DFT results

crystal & space group & system & functional & remark & result & measured \\
\hline
monoclinic Ag$_2$CO$_3$ & - & +1.5% uniaxial deformation along [100], cell otherwise fixed & DFT (PBEsol) & doubtful & hole mass (harmonic mean over directions) 1.080 m_e & - \\
LaAuSi & No. 186 & - & DFT (r2SCAN) & - & density of states within about 0.2 eV of the Fermi level 0.405 states/eV per atom & - \\
Bi$_2$TeO$_6$ & No. 64 & - & DFT (r2SCAN) & - & computed smallest direct gap 2.019 eV & - \\
Yb2O2S & P-3m1 & at 3 GPa & DFT (r2SCAN) & - & bulk modulus 154 GPa & - \\
Ba$_2$TlSbO$_6$ & No. 225 & (001) biaxial strain, ε = -3% & PBEsol+D3(BJ) & - & computed band gap 0.3 eV & - \\
HfZrSbAs & P3m1 & - & PET-OMat-S (machine-learned potential) & - & volume 22 Å³/atom & - \\
alpha-MnSO$_4$ & - & - & PBEsol+U & - & largest spin moment on one atom 4.702 μB & ordered moment 4.8 μB (orthorhombic, for Mn, 4.2 K) \\
Fe$_2$PtAl$_3$ & No. 123 & [100] axis strained uniaxially by -2% & DFT (PBEsol) & - & volume 12 Å³/atom & - \\